Calculations on the formation of Si(OH)₃(OOH) and SiH₄ from H₂O₂ and Si(OH)₃(SiH₃) in aqueous solution (1 mol dm⁻³ in pure water, undissociated forms, no explicit solvent) with LC-ωPBE-D3(BJ)/SMD//B3LYP-D4 (remark: checked against only a few measurements) yield a G(products) − G(reactants) at 25 °C of -89.7 kJ/mol. With r2SCAN+rVV10, we obtain for a Si atom (bonded to 2 H and I, and to O of the surface) of intact adsorbed SiH2I2 on amorphous Al2O3 with 7.2 OH per nm² (coverage 0.90 per nm²) (remark: one small patch, and a learned potential made the glass; the surface is metastable, as it has a lower form; partly dissociated, with a bond stretched by over 18%; a bond of the surface opens) an interatomic distance between bonded Si and H atoms of 1.47 Å, an interatomic distance between bonded Si and I atoms of 2.45 Å, an adsorbate–substrate bond distance d(Si–O) of 1.80 Å and a vertical position with respect to the top non-H surface atom prior to adsorption of 0.3 Å. Calculations on the reaction N-H* + MoO2Cl2 → N-MoO2Cl* + HCl at a full inhibitor layer of pinacolborane (bound by HBpin + H* → BC6H12O2* + H2; 1.7 per nm²) on amorphous Si3N4 with 4.3 NH2 and 4.3 NH per nm² (1.16 nm² cell, gas at 10 Pa) with transition-state theory on HSE06-D3(BJ)//r2SCAN+rVV10 (remark: not checked against measurements; an unconfirmed saddle; its edge-sharing tetrahedra may be unusually reactive; one patch of a glass that a learned potential made; the slab has a lower form; with estimated vibrations) yield an Arrhenius activation energy of the surface reaction starting from the adsorbed state at 400 °C of 1.40 eV, a decadic logarithm of the rate coefficient in s⁻¹ for reaction out of the adsorbed state at 400 °C of 2.7 and a base-10 logarithm of the reactive sticking coefficient, 400 °C of -7.7. With DFT-r2SCAN, we obtain for an O atom (bonded to 1 In and 2 Zn; 3.53 Å from the defect) at an O vacancy holding one H (charge -1; as H on metal; the missing O was bonded to 1 In, 1 Ga and 1 Zn; nearest metals In at 1.7 Å, Zn at 1.8 Å, Ga at 2.3 Å, In at 3.7 Å and In at 4.2 Å) in InGaZnO₄ (amorphous, low density, 4.75 g/cm³) (remark: not checked against measurements; a learned potential made the glass; metals trap two of the electrons, and in HSE06 such forms are almost never as stable as charge +1; without the cell's charged background, about 0.2 eV higher per unit of positive charge; with the core hole its sign may differ) an initial-state chemical shift of the O 1s binding energy from its mean in the defect-free film of -0.24 eV and a ΔE_B(O 1s, initial state) with respect to the same site in the defect-free cell of 0.07 eV. Calculations on the reaction Hf(hfac)3* + F* + Hhfac(g) → Hf(hfac)4* + HF(g) at the added Hf atom (originally bonded to 6 F) on HfF₄(100) with one added HfF₄ unit (1.52 nm² surface cell) with ωB97M-V//r2SCAN+rVV10 (remark: not checked against measurements; a state may be metastable; crowded by its periodic images) yield a reaction energy of the ligand's uptake of 0.30 eV. With ωB97M-V//ωB97X-D3(BJ), we obtain for the gas-phase dissociative ionization e⁻ + CuCp(N2) → CuCp⁺ + N2 + 2 e⁻ (remark: not checked against measurements) a thermochemical threshold at 0 K of 8.44 eV. With rev-vdW-DF2, we obtain for the reaction Co(EtCp)2* + O* → Co(cyclo[C(CHCH3)CHCHCHCH])(EtCp)* + OH* on Co(0001) (remark: this method missed its lab check; no saddle, and the path may rise further) a barrier along the proposed path, relative to the separately adsorbed reactants of 0.99 eV. Calculations on the gas-phase dissociative ionization e⁻ + PGMEA → CH3CHOC(O)CH3⁺ + CH2OMe + 2 e⁻ (parent molecule: 1-methoxy-2-propyl acetate) with B2GP-PLYP-D3(BJ)//ωB97X-D3(BJ) (remark: this method's mean absolute error is over its lab check's limit) yield a thermochemical threshold at 0 K of 10.09 eV. With r2SCAN on r2SCAN+rVV10 geometries, we obtain for a Br atom (bonded to 3 Cu of the surface) of reacted SiBr4 (split into Br3Si (on Cu) and Br (on Cu)) on bare Cu(111) surface (surface concentration Γ = 1.14 nm⁻²) (remark: other products may be lower) a Bader effective charge of bromine in the ground state of -0.44 e, a net Bader charge of the core-ionized bromine atom, core-hole charge included of 0.03 e and a change in adsorbate Bader electron population from the ground state to the core-hole state (overestimates electron transfer) of 0.61. Calculations on the Cr_C defect in 4H-SiC (4H structure, Cr relaxed from the quasi-cubic C site to an interstitial-like position next to the vacancy, defect charge +1, 3 unpaired spins, no electron-phonon scattering, defect density 1e20 cm^-3) with HSE06 (partly with r2SCAN force constants) + T-matrix and Boltzmann transport (remark: the same calculation in r2SCAN missed its lab check on dopants that give free carriers; leaves out scattering by the defect's spin or reorientation; from a small supercell, whose images affect the defect strongly) yield a mean phonon-defect scattering rate τ⁻¹ at 2 THz from the mass perturbation V_M alone of 0.16 ns⁻¹, a mean phonon-defect scattering rate τ⁻¹ at 3 THz from the mass perturbation V_M alone of 0.93 ns⁻¹, a mean phonon-defect scattering rate τ⁻¹ at 4 THz from the mass perturbation V_M alone of 3.7 ns⁻¹, a mean phonon-defect scattering rate τ⁻¹ at 6 THz from the mass perturbation V_M alone of 44 ns⁻¹, a mean phonon-defect scattering rate τ⁻¹ at 8 THz from the mass perturbation V_M alone of 110 ns⁻¹ and a mean phonon-defect scattering rate τ⁻¹ at 12 THz from the mass perturbation V_M alone of 45 ns⁻¹. With r2SCAN + transition-state theory with a kT/h prefactor, we obtain for an O vacancy near the interface of amorphous HfO2 on amorphous InGaZn4O7 (6.7 Å into the amorphous InGaZn4O7 from interface 1, total charge +2, reaction: H in the O vacancy + H on a nearby anion → the vacancy + H2) (remark: one path at one site in one model; an end point may not be fully relaxed; may include a change elsewhere in the stack; the reactants have a lower arrangement; not checked against measurements) a common logarithm of the forward rate coefficient in s⁻¹, with zero-point correction, at 125 °C of 9.1 and a common logarithm of the forward rate coefficient in s⁻¹, with zero-point correction, at 400 °C of 10.9. With r2SCAN + transition-state theory with r2SCAN vibrations, we obtain for the silicon vacancy defect on the (211)-oriented surface of CuAl₂-type Ta₂Si terminated by Si atoms (bulk-truncated surface) (remark: this method missed its lab check on pure metals' adatoms; its lowest form is Ta vacancy plus Ta on Si's site; may include the magnetism of the slab's underside; another, rearranged cut of this plane is lower; this ideal face wouldn't be stable in equilibrium) a log10 of the [1̄11]-direction defect diffusion coefficient in cm²/s at 300 °C of -23.2, a log10 of the mass-transfer surface diffusivity δ_s·D_s in cm^3/s along [1̄11] at 100 °C, stoichiometric composition of -61.0, a log10 of the mass-transfer surface diffusivity δ_s·D_s in cm^3/s along [1̄11] at 300 °C, stoichiometric composition of -42.8 and a log10 of the mass-transfer surface diffusivity δ_s·D_s in cm^3/s along [1̄11] at 400 °C, stoichiometric composition of -37.8. With r2SCAN-D4//ωB97X-D3(BJ), we obtain for the reaction SnF(NH₂)₂(g) + e⁻ → SnF(NH₂)(g) + NH₂⁻(g) (remark: not checked against measurements) a thermochemical threshold at 0 K of 0.66 eV. Calculations on tetragonal (P42/nmc) Hf₀.₅Zr₀.₅O₂ doped with 6.25 at.% Ti (cation basis) (Hf₁₅Zr₁₅Ti₂O₆₄ SQS supercell, one configuration, matched to the polar phase's (001) plane at -3% biaxial strain, own lowest-energy orientation) with r2SCAN+rVV10 (remark: this method missed its lab check; the tetragonal cell is distorted, and is tetragonal only on average) yield a mean static k value at fixed strain of 39.1, a static ε_zz at fixed strain (z along both the film normal and the fourfold axis) of 17.7, a lowest principal static dielectric constant at constant strain of 17.7, an intermediate principal value of the clamped static dielectric tensor of 43.9 and a highest principal component of the static clamped-strain permittivity of 55.8. With harmonic transition-state theory on RPBE//rev-vdW-DF2, we obtain for the reaction Cu(C2H5)* + H* → Cu* + C2H6* on Al-terminated θ-CuAl2(001) (remark: a lower minimum lies just before the saddle) a log10 of the forward reaction rate per site in s⁻¹ at unit coverages and 200 °C of 5.1, a log10 of the forward reaction rate per site in s⁻¹ at unit coverages and 300 °C of 6.4 and a log10 of the forward reaction rate per site in s⁻¹ at unit coverages and 400 °C of 7.3. With r2SCAN+rVV10, we obtain for the TaC/GaN/TaC stack in short circuit ((0001)-oriented wurtzite film, Ta-terminated (111) electrodes) (8 cation layers thick, rock-salt TaC strained to match the film, single domain) (remark: not checked against measurements; an interface reacted; a band edge is near the Fermi level in r2SCAN+rVV10, so carriers may spill into the film) a polarisation perpendicular to the film for its central atomic structure at E = 0, relative to the h-BN-like layered phase of 133.1 μC cm⁻² and an electric displacement field (D) at the film midplane of 132.2 μC cm⁻². Calculations on the reaction O-H* + HfCl4 → O-HfCl3* + HCl at a full inhibitor layer of (3-aminopropyl)triethoxysilane (bound by APTES + H* → SiC7H18NO2* + C2H6O; 1.4 per nm²) on amorphous SiO2 with 4.1 OH per nm² (1.45 nm² cell, gas at 10 Pa) with transition-state theory on rev-vdW-DF2//r2SCAN+rVV10 (remark: not checked against measurements; from a constrained structure, not a true saddle; one patch of a glass that a learned potential made; the products lie above the transition state; the slab has a lower form; with estimated vibrations) yield an Arrhenius activation energy of the surface reaction starting from the adsorbed state at 250 °C of 0.14 eV, a decadic logarithm of the rate coefficient in s⁻¹ for reaction out of the adsorbed state at 250 °C of 11.8 and a base-10 logarithm of the reactive sticking coefficient, 250 °C of -0.3. With DFT-r2SCAN, we obtain for C diffusion along the Σ3 (111)[1-10] symmetric tilt grain boundary in fcc Rh (remark: this method missed its lab check) an activation energy for diffusion along [11̄0] (including any defect formation energy) of 1.38 eV, an activation energy for diffusion along [112̄] (including any defect formation energy) of 1.38 eV, an activation energy difference relative to bulk diffusion, along the easiest direction of -0.23 eV and an activation enthalpy of s·δ·D_gb relative to volume diffusion, lowest-energy direction of -0.23 eV. With r2SCAN + Landauer transport, we obtain for B in fcc Ir (at the Σ7 (321)[1̄11] STGB) (interstitially segregated, 1.21 solute atoms per square nanometre) (remark: this method missed its lab check on pure metals' clean boundaries; may not be converged) a segregation-induced change in GB specific resistance of -0.052 fΩ m², a Sharvin-corrected specific resistance of 0.703 fΩ m², a R̄ of 58.5 % and an area-normalised Landauer conductance, G/A of 0.8319 ×10¹⁵ S/m². With r2SCAN-D4/SMD//B3LYP-D4, we obtain for the aqueous cleavage of the Si-C bond of Si(OH)3-CH2Cl (a cluster model of a low-k film, as made or after a plasma) by water (in neat water with 3 additional explicit waters, associative route) (remark: this method missed its lab check) a Gibbs free energy barrier at 25 °C (largest rise from the reactants or any preceding minimum) of 155.4 kJ/mol and a log10(k_Eyring/s⁻¹) per bond at 25 °C in pure water of -14.4. With r2SCAN on rescaled RPBE geometries, we obtain for the bound vacancy–fluorine pair in Ni (space group #225) (FM state, F 9-fold coordinated to Ni) (remark: not checked against measurements; this functional tends to overestimate metals' moments) a binding energy E_b between the vacancy and the F interstitial (zero-point vibrations omitted, positive if binding is favourable) of 2.39 eV and an E_b(F–vacancy) for interstitial F (positive = attractive, incl. RPBE ZPE) of 2.44 eV. With HISS, we obtain for a single Cl-for-O substitution in amorphous-phase In₂O₃ (fourfold oxygen site, In–O bonds of 2.09, 2.14, 2.21 and 2.27 Å before substitution, ε_F at the CBM, ½Cl₂ and ½O₂ as references) (remark: a learned potential made the glass; not checked against measurements; one site in one model; a lower form of another sort isn't counted) a defect formation energy, q = +1 of 2.09 eV. Calculations on the reaction FeCl(CO)₂(g) + e⁻ → FeCl(CO)(g) + CO⁺(g) + 2e⁻ with B2GP-PLYP-D3(BJ)//ωB97X-D3(BJ) (remark: not checked against measurements; a ground state's spin is unsure; spin-contaminated) yield a thermochemical threshold at 0 K of 14.98 eV. With DFT-r2SCAN, we obtain for a Zn atom (bonded to 4 O; 4.00 Å from the defect) at an O vacancy holding one H (charge -1; as H on metal; the missing O was bonded to 2 In and 2 Zn; nearest metals Zn at 1.5 Å, Zn at 2.1 Å, In at 2.5 Å, In at 2.5 Å and In at 2.9 Å) in amorphous oxide with a metal composition of In:Ga:Zn = 2:1:1 (remark: such values missed their lab check; a learned potential made the glass; it may ionize in a larger cell; metals trap two of the electrons, and in HSE06 such forms are almost never as stable as charge +1; includes a lasting rearrangement of the glass) a C_Q (e²qQ/h) of ⁶⁷Zn of -17.5 MHz and a quadrupolar asymmetry parameter η_Q of 0.21. With DD-PBE0, we obtain for hydrogen interstitial defect in a-In-Zn-O, In/Zn = 1/3 (realization no. 7 of the 153-atom cell, electron chemical potential at the CBM, atomic reference ½H₂) (remark: a learned potential made the glass; the activation energy is too high, to judge by measurements) a combined formation (lowest) and long-range migration energy, E_f + E_b, in the +1 charge state of 0.26 eV. With harmonic transition-state theory on rev-vdW-DF2, we obtain for the reaction H2* + I* → HI* + H* on Si-terminated hexagonal MoSi2(10-11) (remark: this method missed its lab check on barriers; the surface itself rearranges; DFT didn't follow the whole path) a log10 of the forward reaction rate per site in s⁻¹ at unit coverages and 200 °C of -2.0, a log10 of the forward reaction rate per site in s⁻¹ at unit coverages and 300 °C of 0.1 and a log10 of the forward reaction rate per site in s⁻¹ at unit coverages and 400 °C of 1.5. With rev-vdW-DF2, we obtain for the reaction Ru(acac)2(CO)2* → Ru(CH3C(O)CHC(CH2)O)(acac)(CO)2* + H* on Ru(0001) precovered with 12.6 Si per nm² (1.59 nm² cell, acac: acetylacetonate) (remark: this method missed its lab check on clean surfaces' barriers; the surface itself rearranges; an adsorbed state may be short-lived; the layer has a lower arrangement that the search missed; the barrier may be far too high, as the path may not begin at the reactant's lowest pose; the layer rearranges into a lower form than its reference; the search may have missed a lower arrangement of the layer; only an estimate, as no saddle converged) an activation energy from the adsorbed reactant of 0.63 eV. Calculations on the gas-phase dissociative electron attachment e⁻ + GeCl2(NH2) → GeCl2⁻ + NH2 with PBE0-D3(BJ)//ωB97X-D3(BJ) (remark: not checked against measurements) yield a thermochemical threshold at 0 K of 0.18 eV. Calculations on the (10-13)[1-210] symmetric tilt grain boundary in AlB2-type TiB2 with PBEsol + Landauer transport (remark: the same calculation in r2SCAN missed its lab check on pure metals' clean boundaries; its magnetic state is unsure) yield a Sharvin-corrected specific resistance of 3.80 fΩ m², a R̄ of 53.4 % and an area-normalised Landauer conductance, G/A of 0.1405 ×10¹⁵ S/m². With HSE06 ΔSCF on r2SCAN+rVV10 geometries, we obtain for an F atom (bonded to Ta, and to Si of the surface) of intact adsorbed TaF5 on clean Si(100)-p(2×2) with buckled dimers (surface concentration Γ = 0.85 nm⁻²) (remark: not checked against measurements; partly dissociated, with a bond stretched by over 18%) a ΔE_b(F 1s) relative to the Ta-bound F site in an isolated TaF₅ molecule (1.88 Å from its non-H neighbor) of -1.40 eV. Calculations on an O atom (bonded to 1 Ga and 2 Zn; 3.28 Å from the defect) at interstitial H (charge +1; as a hydroxyl; nearest metals Zn at 2.4 Å, In at 2.4 Å, Zn at 2.5 Å, Zn at 2.7 Å and Zn at 2.7 Å) in amorphous oxide with a metal composition of In:Ga:Zn = 1:3:2 with HSE06 on r2SCAN geometries (remark: such values missed their lab check; a learned potential made the glass) yield an oxygen-17 quadrupolar coupling C_Q of 4.29 MHz. With HSE06 on r2SCAN geometries, we obtain for an O atom (bonded to 2 In and 1 Ga; 2.87 Å from the defect) at an O vacancy holding two H (charge +2; as one H on metal and a hydroxyl; the missing O was bonded to 1 In, 1 Ga and 1 Zn; nearest metals Zn at 1.7 Å, Ga at 2.0 Å, In at 2.8 Å, Zn at 3.3 Å and Zn at 3.3 Å) in amorphous In-Ga-Zn oxide (In:Ga:Zn = 5:1:6) (remark: such values missed their lab check; a learned potential made the glass) an oxygen-17 quadrupolar coupling C_Q of 4.65 MHz.